Calculated properties

Within HSE06 hybrid DFT, Ni2Cu2Al (I4/mmm) (-1% biaxial strain in the (001) plane) (remark: doubtful: it relaxed to a cell whose proportions differ from the given one's by over 8%) is found to have a density of states within about 0.2 eV of the Fermi level of 0.208 states/eV per atom, an energy relative to the unstrained cell of 0.664 meV/atom and a mean in-plane stress, positive in tension of -1.128 GPa.
Within GGA-PBEsol, IrTiCu$_6$ (P4/mmm, #123) is found to have a density of states within about 0.2 eV of the Fermi level of 0.944 states/eV per atom, a shear modulus (Hill average) of 46.02 GPa, a Young's modulus (Hill average) of 127.3 GPa, an elastic constant C11 of 215.7 GPa, an elastic constant C12 of 151.1 GPa and an elastic constant C13 of 174.9 GPa.
Cu$_2$Te$_2$S (C2/m, #12) (on the lattice of Ag2Te2S) was studied in GGA-PBEsol (remark: doubtful: a control may not isolate what it is meant to, or may not be quite as described), where its density of states within about 0.2 eV of the Fermi level equals 0.530 states/eV per atom.
Within DFT-LDA, α-Ta$_2$C (P$\bar{3}$m1, #164) is found to have a density of states within about 0.2 eV of the Fermi level of 0.245 states/eV per atom.
Within HSE06 hybrid DFT, Ti$_3$Mo$_3$Au$_2$ (R32, #155) is found to have a density of states within about 0.2 eV of the Fermi level of 0.741 states/eV per atom.
Cu$_3$O (P6$_3$22, #182) (on the lattice of Cu3N) was studied in HSE06 hybrid DFT, where its density of states within about 0.2 eV of the Fermi level equals 0.138 states/eV per atom.
Within HSE06 hybrid DFT, LaYRuPd (F$\bar{4}$3m, #216) is found to have a density of states within about 0.2 eV of the Fermi level of 0.456 states/eV per atom and a mean Fermi velocity of 4.883 10⁵ m/s.
Within r2SCAN meta-GGA, SnGe (P3m1, #156) (at 1.5 GPa) is found to have a density of states within about 0.2 eV of the Fermi level of 0.118 states/eV per atom.